HISS gives a Si dangling bond (backed by three Si, a model of the Pb1 centre) near the interface of model 4 of the SiO2/Si(001) interface (0.8 Å deep in Si, measured from interface 2) (remark: one site in one model; the same calculation in HSE06 failed its lab check) an ε(+1/0) − E_VBM, Si of 0.01 eV and an ε(0/-1) − E_VBM, Si of 1.36 eV.